According to r2SCAN meta-GGA, K9Ta10O30 (P-1) has an enthalpy of formation of -2.9 eV per atom. At the HSE06 hybrid DFT level, O'3-NaNiO2 shows an enthalpy of formation of -1.3 eV per atom. At the r2SCAN meta-GGA level, AgCd2InS4 (Cm) shows an enthalpy of formation of -0.7 eV per atom. According to r2SCAN meta-GGA, FeCo6Ge (P-6m2) has an enthalpy of formation of 0.1 eV per atom. At the r2SCAN+rVV10 level, Sc3Ni2Ir (P4/mmm) shows an enthalpy of formation of -0.7 eV per atom. According to r2SCAN meta-GGA, TiNbCu2 (P4/nmm) has an enthalpy of formation of 0.0 eV per atom. According to r2SCAN meta-GGA, Ba2S3 (I41md) has an enthalpy of formation of -1.9 eV per atom. According to r2SCAN+rVV10, La6P5 (C2/m) has an enthalpy of formation of -1.7 eV per atom. At the r2SCAN+rVV10 level, C6H7NBrCl (Pca21) shows an enthalpy of formation of -0.2 eV per atom. At the r2SCAN+rVV10 level, KBiMgCl6 (P-31c) shows an enthalpy of formation of -1.8 eV per atom. At the r2SCANh level, CaV3O8 (P21/m) shows an enthalpy of formation of -2.8 eV per atom. According to r2SCANh, Sn24Ge7O37(SO3) (P1) has an enthalpy of formation of -1.4 eV per atom. According to r2SCAN+rVV10, Ag8Cd4CoSn3Se12S4 (Cm) has an enthalpy of formation of -0.3 eV per atom. At the HSE06 hybrid DFT level, Rb2TeO3 (C2/m) shows an enthalpy of formation of -1.5 eV per atom. According to r2SCAN meta-GGA, Li8Ta7VO24 (P1) has an enthalpy of formation of -2.8 eV per atom. At the r2SCAN meta-GGA level, gamma-AgI shows an enthalpy of formation of -0.3 eV per atom. In experiments on it, the formation enthalpy is -14.91 kcal/mol (zinc blende (γ)). At the r2SCAN meta-GGA level, TaNbC2 (R-3m) shows an enthalpy of formation of -0.7 eV per atom. According to r2SCAN+rVV10, Cd2AuGaTe2S2 (Cm) has an enthalpy of formation of -0.4 eV per atom. According to B3LYP, CdZn15O16 (Cm) has an enthalpy of formation of -1.6 eV per atom. At the PBE0 level, Tl4Si5O12 (C2/c) shows an enthalpy of formation of -2.3 eV per atom. At the r2SCAN meta-GGA level, La3Tl (Pm-3m) shows an enthalpy of formation of -0.3 eV per atom. According to vdW-DF-cx, Pb3TeO6 (C2/m) has an enthalpy of formation of -1.2 eV per atom. According to r2SCAN meta-GGA, Cu4MnTe4 (P-3m1) has an enthalpy of formation of -0.1 eV per atom. According to r2SCAN meta-GGA, CaPd5Ge2 (I4/mmm) has an enthalpy of formation of -0.5 eV per atom. According to r2SCAN meta-GGA, ScTi2PN (Cmcm) has an enthalpy of formation of -1.5 eV per atom. At the r2SCAN meta-GGA level, Sc2RuRh (Fm-3m) shows an enthalpy of formation of -0.9 eV per atom. At the r2SCAN+rVV10 level, La4GeTe3 (Cmmm) shows an enthalpy of formation of -1.7 eV per atom. According to r2SCAN+rVV10, GeSi7 (I-43m) has an enthalpy of formation of 0.0 eV per atom. At the r2SCANh level, Ca6TiO8 (Fm-3m) shows an enthalpy of formation of -3.3 eV per atom. At the HSE06 hybrid DFT level, YAlN2 (Pna21) shows an enthalpy of formation of -1.5 eV per atom. At the r2SCAN+rVV10 level, WHg7As8P8 (P1) shows an enthalpy of formation of 0.2 eV per atom. At the r2SCAN meta-GGA level, LaScTeO6 (P-31c) shows an enthalpy of formation of -2.7 eV per atom.